Computed values

Formula  Symmetry  Case  Method  Remark  E_surf [J m-2]
Sr2In3Bi2  C2/m  (110) surface, 9.5 Å film  DFT (r2SCAN)  doubtful: it includes the strain energy of another functional's geometry  0.35
W-Ru-Ga compound WRu2Ga  P4/mmm  (110) face, 8.4 Å film  DFT (LDA)  doubtful: it includes the strain energy of another functional's geometry  2.62
YbH2O2Cl  P21/m  (010) surface, 7.0 Å film  hybrid DFT (HSE06)  doubtful: it includes the strain energy of another functional's geometry  0.45
Sr-Ca-Mg-Ga compound SrCa2Mg2Ga2  R-3m  (11-20) face, 4.8 Å film  PET-OMat-S (machine-learned potential)  -  0.53
Ba2HgAsSb  P21/m  (010) surface, 14.1 Å film  optB88-vdW  doubtful: it includes the strain energy of another functional's geometry  0.68
Ti2AlO5  Cmcm  (001) surface, 9.7 Å film  optPBE-vdW  doubtful: it includes the strain energy of another functional's geometry  1.55
cadmium mercury telluride (Cd2HgTe3)  Imm2  (010) face, 13.8 Å film  SevenNet-l3i5 (machine-learned potential)  -  0.16
Sr-Cu-Zn compound Sr2Cu2Zn  Immm  (100) face, 8.5 Å film  r²SCAN+SOC  doubtful: it includes the strain energy of another functional's geometry  0.75
CaAg2Ga2  P4/nmm  (100) surface, 4.3 Å film  WC  doubtful: it includes the strain energy of another functional's geometry  1.02
Cs2TlSb  Imm2  (100) surface, 13.8 Å film  r²SCAN+D3(BJ)-ATM+SOC  doubtful: it includes the strain energy of another functional's geometry  0.33
scandium indium selenide (ScInSe2)  R-3m  (11-20) face, 3.9 Å film  DFT (PBEsol)  -  0.44
AlHf2C MAX phase(11-20) surface  P6_3/mmc  6.5 Å film  hybrid DFT (HSE06)  doubtful: it includes the strain energy of another functional's geometry  2.44
Al2GeO5  Cmcm  (001) surface, 4.7 Å film  rigid-ion Morse (force field)  -  2.20
LiBC(11-20) surface  P6_3/mmc  4.1 Å film  MACE-MPA-0 (machine-learned potential)  -  2.67
Rb2PdSe2  Immm  (100) surface, 3.8 Å film  DFT (r2SCAN)  -  0.55
Ir-Co compound IrCo2  P-6m2  (11-20) face, 3.9 Å film  hybrid DFT (HSE06)  not the ground state; doubtful: it includes the strain energy of another functional's geometry  2.20